DFT results

Formula & Case & Theory & Remark & Result \\
\hline
amorphous SiO$_{2}$ covered with Si-CH$_{3}$ at 4.1 per 100 Å² & one impact of a neutral 15 eV Ar atom, incident along the normal, aimed at a point 0.1 Å from the middle of the widest gap between the top atoms, on a line that passes 1.83 Å from O 1.7 Å below the top and 1.53 Å from O 2.5 Å below the top, slab at 0 K, depths below the host's highest atom, negative above it & r²SCAN molecular dynamics & one trajectory, not a mean; a learned potential made the glass & depth of the projectile (at 1.3 fs) -1.81 Å; depth of the projectile (at 8.8 fs) -1.18 Å; depth of the projectile (at 16.3 fs) -0.54 Å; depth of the projectile (at 23.8 fs) 0.08 Å; depth of the projectile (at 32.8 fs) 0.79 Å; depth of the projectile (at 41.8 fs) 1.42 Å \\
ML WS$_{2}$ & one impact of a neutral 5 eV H atom, incident along the normal, on a line that passes 0.49 Å from S at the top and 1.42 Å from W 1.6 Å below the top, slab at 0 K, depths below the host's highest atom, negative above it & r²SCAN molecular dynamics & one trajectory, not a mean & depth of the projectile (at 11.3 fs) -1.01 Å; depth of the projectile (at 13.4 fs) -1.21 Å; depth of the projectile (at 17.6 fs) -1.60 Å; depth of the projectile (at 21.8 fs) -1.96 Å; depth of the projectile (at 28 fs) -2.48 Å; depth of the projectile (at 32.2 fs) -2.83 Å \\
reconstructed adsorbate-free β-Si$_{3}$N$_{4}$(0001) & one impact of a neutral 15 eV Ar atom, incident along the normal, on a line that passes 1.78 Å from N 0.8 Å below the top and 0.46 Å from Si 1.9 Å below the top, slab at 0 K, depths below the host's highest atom, negative above it & r²SCAN molecular dynamics & one trajectory, not a mean & depth of the projectile (at 59.9 fs) 0.28 Å; depth of the projectile (at 76.7 fs) -0.26 Å; depth of the projectile (at 93.6 fs) -0.91 Å; depth of the projectile (at 107.6 fs) -1.51 Å; depth of the projectile (at 121.6 fs) -2.12 Å; depth of the projectile (at 135.7 fs) -2.73 Å \\
clean Si(100)-p(2×2) asymmetric-dimer surface after addition of 13.5 F/nm² & one impact of a neutral 25 eV H atom, incident along the normal, aimed at a point 0.1 Å from the highest Si atom, on a line that passes 1.30 Å from F 0.8 Å above the top and 1.50 Å from F 0.6 Å above the top, slab at 0 K, depths below the host's highest atom, negative above it & r²SCAN molecular dynamics & the pseudopotentials make the closest collision's repulsion too low; one trajectory, not a mean & depth of the projectile (at 0.1 fs) -3.34 Å; depth of the projectile (at 1 fs) -2.71 Å; depth of the projectile (at 2 fs) -2.08 Å; depth of the projectile (at 2.9 fs) -1.45 Å; depth of the projectile (at 4 fs) -0.80 Å; depth of the projectile (at 4.5 fs) -0.69 Å \\
clean TiN(100) surface & one impact of a neutral 25 eV H atom, incident along the normal, on a line that passes 1.08 Å from N at the top and 1.12 Å from Ti 0.2 Å below the top, slab at 0 K, at the moment of the greatest force on the projectile & r²SCAN molecular dynamics & the slab is thin for this impact; one trajectory, not a mean; leaves out the loss to the electrons, which may be larger & depth of the projectile (below the host's highest atom, negative above it) 6.43 Å \\
clean W(110) surface & one impact of a neutral 5 eV Cl atom, incident along the normal, on a line that passes 0.87 Å from W at the top and 0.84 Å from W 2.1 Å below the top, slab at 0 K, depths below the host's highest atom, negative above it & r²SCAN molecular dynamics & one trajectory, not a mean & depth of the projectile (at 1.3 fs) -3.47 Å; depth of the projectile (at 11.4 fs) -2.84 Å; depth of the projectile (at 20.9 fs) -2.21 Å; depth of the projectile (at 32.9 fs) -1.51 Å; depth of the projectile (at 34.9 fs) -1.46 Å; depth of the projectile (at 46.4 fs) -1.52 Å \\
Mo(110) surface with θ_O = 0.5 ML in threefold hollow sites and (2×1) order & one impact of a neutral 50 eV Ar atom, incident along the normal, on a line that passes 0.72 Å from O 1.1 Å above the top and 0.97 Å from Mo 0.1 Å below the top, slab at 0 K, depths below the host's highest atom, negative above it & r²SCAN molecular dynamics & one trajectory, not a mean & depth of the projectile (at 41.2 fs) -1.47 Å; depth of the projectile (at 52.5 fs) -1.98 Å; depth of the projectile (at 63 fs) -2.51 Å; depth of the projectile (at 85.4 fs) -3.67 Å; depth of the projectile (at 96.5 fs) -4.25 Å \\
monolayer of WSe2 & one impact of a neutral 25 eV Kr atom, incident along the normal, aimed at a point 0.1 Å from the highest W atom, on a line that passes 1.84 Å from Se at the top and 1.87 Å from Se at the top, slab at 0 K, depths below the host's highest atom, negative above it & r²SCAN molecular dynamics & one trajectory, not a mean & depth of the projectile (at 1.3 fs) -3.55 Å; depth of the projectile (at 9.8 fs) -2.90 Å; depth of the projectile (at 18.5 fs) -2.25 Å; depth of the projectile (at 27.5 fs) -1.61 Å; depth of the projectile (at 38 fs) -0.98 Å; depth of the projectile (at 40.7 fs) -0.86 Å \\
clean Ru(0001) surface & one impact of a neutral 75 eV Ar atom, incident along the normal, aimed at a point 0.1 Å from the middle of the widest gap between the top atoms, on a line that passes 1.46 Å from Ru at the top and 1.58 Å from Ru at the top, slab at 0 K, depths below the host's highest atom, negative above it & r²SCAN molecular dynamics & one trajectory, not a mean & depth of the projectile (at 22.5 fs) 0.01 Å; depth of the projectile (at 27.3 fs) 0.65 Å; depth of the projectile (at 30.5 fs) 0.91 Å; depth of the projectile (at 40 fs) 0.54 Å; depth of the projectile (at 62.2 fs) -0.78 Å; depth of the projectile (at 92.5 fs) -2.72 Å \\
clean Cu(110) surface & one impact of a neutral 25 eV Ar atom, incident along the normal, on a line that passes 1.25 Å from Cu at the top and 1.01 Å from Cu 1.1 Å below the top, slab at 0 K, depths below the host's highest atom, negative above it & r²SCAN molecular dynamics & one trajectory, not a mean & depth of the projectile (at 1.2 fs) -3.77 Å; depth of the projectile (at 7.1 fs) -3.12 Å; depth of the projectile (at 13 fs) -2.47 Å; depth of the projectile (at 19 fs) -1.82 Å; depth of the projectile (at 25.1 fs) -1.18 Å; depth of the projectile (at 32.3 fs) -0.56 Å \\
OH-covered a-HfO$_{2}$ (6.7 per nm²) & one impact of a neutral 25 eV Ar atom, incident along the normal, on a line that passes 1.81 Å from H 0.8 Å below the top and 1.95 Å from O 1.2 Å below the top, slab at 0 K, depths below the host's highest atom, negative above it & r²SCAN molecular dynamics & one trajectory, not a mean; a learned potential made the glass & depth of the projectile (at 37.6 fs) 2.27 Å; depth of the projectile (at 45.9 fs) 2.86 Å; depth of the projectile (at 53.4 fs) 3.12 Å; depth of the projectile (at 77.4 fs) 2.44 Å; depth of the projectile (at 113.4 fs) 0.46 Å; depth of the projectile (at 140.4 fs) -1.10 Å \\
bare amorphous InGaZnO4 & one impact of a neutral 25 eV Ar atom, incident along the normal, on a line that passes 0.86 Å from O 2.0 Å below the top and 1.02 Å from Zn 2.0 Å below the top, slab at 0 K, depths below the host's highest atom, negative above it & r²SCAN molecular dynamics & one trajectory, not a mean; a learned potential made the glass & depth of the projectile (at 1.2 fs) -1.72 Å; depth of the projectile (at 7.1 fs) -1.07 Å; depth of the projectile (at 13 fs) -0.42 Å; depth of the projectile (at 19 fs) 0.23 Å; depth of the projectile (at 27.9 fs) 0.96 Å; depth of the projectile (at 50.4 fs) 0.97 Å \\
self-supported h-BN sheet one atomic layer thick & one impact of a neutral 35 eV Ar atom, incident along the normal, on a line that passes 0.71 Å from B at the top and 0.73 Å from N at the top, slab at 0 K, depths below the host's highest atom, negative above it & r²SCAN molecular dynamics & one trajectory, not a mean & depth of the projectile (at 1 fs) -3.42 Å; depth of the projectile (at 6 fs) -2.77 Å; depth of the projectile (at 11 fs) -2.12 Å; depth of the projectile (at 16.4 fs) -1.48 Å; depth of the projectile (at 21.9 fs) -0.99 Å; depth of the projectile (at 25.6 fs) -0.80 Å \\